First-principles data

We ran DFT (LDA) on a (11-20)-oriented surface of BeGePAs [R3m] (d_slab = 7.6 Å) (remark: doubtful: it includes the strain energy of another functional's geometry) and found that its surface energy per unit area is 0.99 J/m².
When phosphorus substituting for silicon (PSi) in Ge5Si [Cm] (+1.5% equibiaxial strain in (11-20) ∥ cubic {110}, replacing 1 in every 4) is calculated with DFT (PBEsol), the calculated energy gap between occupied and unoccupied states is 0.000 eV.
When a neutral vacancy on the zinc sublattice (VZn) in C15 Zn2Hf (supercell of 24 atoms) is calculated with DFT (r2SCAN), the density of states within about 0.4 eV of the Fermi energy is 0.896 states/eV per atom.
When SnAuLi2 [F-43m] is calculated with DFT (PBEsol), the density of states within about 0.2 eV of the Fermi energy is 0.249 states/eV per atom and the Fermi-surface average of vF is 10.62 10⁵ m/s.
We ran rev-vdW-DF2 on Ga substituting for Li in LiAl [I41/amd] (under -0.75% of biaxial strain in the (001) plane, 1 in 16) (remark: doubtful: it includes the strain energy of another functional's geometry) and found that its energy of substitution is 0.80 eV.
We ran rev-vdW-DF2 on a 2D sheet of BN [P-6m2] (2 layers thick) and found that its energy of cleavage is 0.38 J/m².
We ran DFT (PBE) on MoWS4 [Cm] and found that its mh* (harmonic average over directions) is 0.693 m_e.
When phosphorus substituting for oxygen (PO) in CuBa2O2Se [P4/mmm] (sublattice concentration 1/8) is calculated with DFT (PBE) (remark: doubtful), the density of states within about 0.4 eV of the Fermi energy is 0.340 states/eV per atom.
We ran DFT (r2SCAN) on the (001) surface of α-cristobalite GeO2 [P41212] (9.0 Å film) and found that its average nearest-neighbour interatomic distance is 1.718 angstrom, its geometric slab thickness excluding atomic radii is 8.200 angstrom and its smallest interatomic separation is 1.628 angstrom.
We ran DFT (r2SCAN) on manganese substituting for copper (MnCu) (next to 2 Al, 4 Co and 8 Cu) in AlCu2Co [P4mm] (sublattice concentration 1/16) (remark: doubtful: it includes the strain energy of another functional's geometry) and found that its energy of substitution is -0.59 eV.
We ran r2SCAN+D3(BJ)-ATM on a 2D sheet of MoS2 and found that its valence band maximum below the vacuum level is 6.13 eV.
When a (10-10)-oriented surface of Ni2CoSi6 [P-3m1] (d_slab = 13.2 Å) is calculated with DFT (PBE), the surface energy per unit area is 1.51 J/m².
We ran DFT (PBEsol) on a (110)-oriented surface of Al4Ni3Pt [P4/mmm] (d_slab = 6.1 Å) and found that its work function φ is 4.85 eV.
When a neutral vacancy on the iron sublattice (VFe) in R-phase FeBiO3 (supercell of 40 atoms) is calculated with optB88-vdW, the total spin moment ms of the cell is 2 μ_B and the largest local magnetic moment (spin contribution) is 3.631 μ_B.
We ran PBE+D3(BJ) on a neutral vacancy on the sulfur sublattice (VS) (site 6 of 6) in MoWS3Te [P3m1] (48-atom simulation cell, with respect to the elemental phases) and found that its defect formation enthalpy ΔHf is 3.53 eV.
When a (110)-oriented surface of Sn4Cu [Ccce] (d_slab = 5.6 Å) is calculated with DFT (LDA) (remark: doubtful), the density of states within about 0.2 eV of the Fermi energy is 0.423 states/eV per atom.